Computed values

At the HSE06 level, interstitial H near the interface of pseudomorphic Si0.5Ge0.5 on Si(001) (0.0 Å into the Si from interface 1, bonded to 1 Ge + 1 Si at charge +1, bonded to 1 Si at charge -1) (remark: one site in one model; one charge is only metastable; this method missed its lab check; includes rebonding) shows a position of the vertical -1 → 0 level above the top of the valence band of Si0.5Ge0.5 of -0.17 eV, a lattice relaxation energy following the vertical -1 → 0 transition of 0.15 eV and a configuration coordinate displacement ΔQ for the 0/-1 transition of 6.8 amu^½ Å.
At the HSE06 level, a Si dangling bond with back-bonds to two Si and one Ge near the interface between the HfO2/SiO2 bilayer and Si0.5Ge0.5(001) pseudomorphic to Si (in Si0.5Ge0.5, 0.6 Å from interface 4 (lower (001) face of Si0.5Ge0.5, against SiO2)) (remark: one site in one model; one charge is only metastable; this method failed its lab check on Si and SiC) shows a position of the vertical +1 → 0 level above the top of the valence band of Si0.5Ge0.5 of 0.05 eV, a lattice relaxation energy following the vertical +1 → 0 transition of 0.42 eV and a configuration coordinate displacement ΔQ for the +1/0 transition of 4.1 amu^½ Å.
At the HSE06 level, a near-interface Ge dangling bond with two Si and one Ge back-bonds at SiO2 on strain-relaxed Si0.5Ge0.5(001) (Si0.5Ge0.5 side of interface 1, d = 1.4 Å) (remark: one site in one model; this method failed its lab check on Si and SiC) shows a position of the vertical +1 → 0 level above the top of the valence band of Si0.5Ge0.5 of 0.31 eV, a lattice relaxation energy following the vertical +1 → 0 transition of 0.28 eV, a position of the vertical 0 → +1 level above the top of the valence band of Si0.5Ge0.5 of -0.31 eV, a lattice relaxation energy following the vertical 0 → +1 transition of 0.34 eV and a configuration coordinate displacement ΔQ for the +1/0 transition of 4.1 amu^½ Å.